- gas-phase dissociative electron attachment e⁻ + Mg(NH2)(OtBu) → Mg(NH2)⁻ + OtBu: r²SCAN-D4//ωB97X-D3(BJ) (remark: not checked against measurements) thermochemical threshold energy at 0 K 3.01 eV
- dissociative electron ionisation of an isolated NHCl2 molecule giving neutral NCl2, H⁺ and 2 outgoing electrons: CCSD(T)//ωB97X-D3(BJ) (remark: not checked against measurements) thermochemical threshold energy at 0 K 16.98 eV
- gas-phase dissociative electron attachment e⁻ + NbF4(NHMe) → NbF3(NHMe) + F⁻: B2GP-PLYP-D3(BJ)//ωB97X-D3(BJ) (remark: not checked against measurements) thermochemical threshold energy at 0 K 2.07 eV
- the gas-phase dissociative ionization e⁻ + VCl3(NCO) → VCl2(NCO) + Cl⁺ + 2 e⁻: PBE0-D3(BJ)//ωB97X-D3(BJ) (remark: not checked against measurements) thermochemical threshold energy at 0 K 16.05 eV
- SbH2⁺ + SH + 2e⁻ channel in electron ionization of gas-phase SbH2(SH): B2GP-PLYP-D3(BJ)//ωB97X-D3(BJ) (remark: not checked against measurements) thermochemical threshold energy at 0 K 11.08 eV
- the gas-phase dissociative ionization e⁻ + ScH2(OH) → ScH(OH) + H⁺ + 2 e⁻: ωB97M-V//ωB97X-D3(BJ) (remark: not checked against measurements) thermochemical threshold energy at 0 K 16.54 eV
- the gas-phase dissociative electron attachment e⁻ + AuMe → Au + CH3⁻: CCSD(T)//ωB97X-D3(BJ) (remark: not checked against measurements) thermochemical threshold energy at 0 K 2.62 eV
- gas-phase dissociative electron attachment e⁻ + Ru(cod) → Ru⁻ + cod, cod: 1,5-cyclooctadiene: r²SCAN-D4//ωB97X-D3(BJ) (remark: not checked against measurements; an atom's spin-orbit lowering may be too small) thermochemical threshold energy at 0 K 2.45 eV
- AlH3⁺ + C2H4 + 2e⁻ channel in electron ionization of gas-phase AlH3(C2H4): r²SCAN-D4//ωB97X-D3(BJ) (remark: not checked against measurements) thermochemical threshold energy at 0 K 10.67 eV
- gas-phase dissociative ionization e⁻ + InCl2(OtBu) → InCl2⁺ + OtBu + 2 e⁻: r²SCAN-D4//ωB97X-D3(BJ) (remark: not checked against measurements) thermochemical threshold energy at 0 K 11.06 eV
- Sb(NH2)(g) + e⁻ → Sb(g) + NH2⁻(g): ωB97M-V//ωB97X-D3(BJ) (remark: not checked against measurements; a ground state's spin is unsure) thermochemical threshold energy at 0 K 1.72 eV
- gas-phase electron–CHClBrI collision process yielding the CHBrI⁺ fragment ion, a neutral Cl atom and 2 free electrons: B2GP-PLYP-D3(BJ)//ωB97X-D3(BJ) (remark: this method's mean absolute error is over its lab check's limit) thermochemical threshold energy at 0 K 10.93 eV